[r²SCAN on HSE06 geometries] wurtzite GaN (P6_3mc), Zn-Cd pair (Zn_Ga–Cd_Ga), charge 0, spin 1, about C1 symmetry, nucleus: Ga with 4 N at 1.93 to 1.95 Å, 4.8 Å from the atom with the most spin (remark: the isotropic part lacks core polarization; in a test radical the isotropic part was over 25% off the all-electron value): isotropic ⁶⁹Ga hyperfine coupling a = -33.1 MHz, axial ⁶⁹Ga hyperfine coupling b (A∥ = a + 2b) = 0.72 MHz
[PBEsol on HSE06 geometries] cubic GaP, vacancy-Te pair (Va_P–Te_P), charge +1, spin 1/2, about C1 symmetry, nucleus: Ga with 3 P at 2.36 to 2.44 Å and 1 Ga at 2.70 Å, 3.74 Å from the atom with the most spin (remark: this charge is never the stable one; the isotropic part lacks core polarization): isotropic ⁶⁹Ga hyperfine coupling a = 231 MHz, axial ⁶⁹Ga hyperfine coupling b (A∥ = a + 2b) = 10.9 MHz
[PBEsol on HSE06 geometries] β-Ga2O3 (C2/m), Ag dopant on a Ga site, charge +1, spin 1/2, on the Ga site with 6 O at a mean 2.00 Å, about C1 symmetry, nucleus: Ga with 6 O at 1.91 to 2.13 Å, 1.95 Å from the atom with the most spin (remark: the isotropic part lacks core polarization): isotropic ⁶⁹Ga hyperfine coupling a = -34.8 MHz, axial ⁶⁹Ga hyperfine coupling b (A∥ = a + 2b) = 0.90 MHz
[HSE] zinc-blende GaAs (F-43m), O-B pair (O_As–B_Ga), charge 0, spin 1/2, about C3v symmetry, nucleus: Ga with 4 As at 2.45 to 2.46 Å, 6.51 Å from the atom with the most spin, mean of 3 alike (remark: this charge is never the stable one; the isotropic part lacks core polarization): isotropic ⁶⁹Ga hyperfine coupling a = 22.2 MHz, axial ⁶⁹Ga hyperfine coupling b (A∥ = a + 2b) = 0.53 MHz